crystal & symmetry & case & method & remark & result \\
\hline
BiAsO4 & I41/a & - & HSE06 & - & min. optical phonon freq. at Γ (imag. as negative) 68.56 cm^-1 \\
HfZr3CN2 & Imm2 & - & r2SCAN & - & density 8.311 g/cm³; ⟨dNN⟩ 2.252 Å; lattice parameter a 4.583 Å; b 4.594 Å; length of lattice vector c 9.341 Å; avg. 1NN shell distance (Zr site) 2.303 Å \\
Hf2Mn3Fe & R-3m & +1% uniaxial strain along [0001] & r2SCAN & doubtful & mean atomic volume 14.4 Å³/atom \\
KSeO2F & P2_1/m & -0.8% uniaxial deformation along [100] & MN15 & - & computed lowest direct bandgap 7.200 eV \\
LaPt2Cu2 & P4/mmm & - & MACE-MPA-0 (machine-learned potential) & - & mean atomic volume 19.0 Å³/atom \\
NbVRu & I4mm & - & PBEsol & - & elastic-constant Debye temperature TD 416.5 K \\
BaMg2P2O8 & P-3 & - & PBEsol & - & mean atomic volume 15.2 Å³/atom \\
SrSc2O4 & Ama2 & - & PBEsol & - & mean atomic volume 16.7 Å³/atom \\
Co2Ir & P-6m2 & - & PET-OMat-S (machine-learned potential) & not the ground state & E_form 0.04 eV/atom \\
CaYC4 & Cmmm & +1% uniaxial deformation along [001] & PET-MAD-S 1.6 (machine-learned potential) & without LO-TO splitting & maximum zone-center phonon frequency (no LO-TO splitting) 1837 cm^-1 \\
ordered Ga0.2Al0.8As & I-4 & - & HSE06 & - & computed lowest direct bandgap 2.566 eV \\
ThNCl & P4/nmm & - & PBEsol & - & mean atomic volume 18.8 Å³/atom \\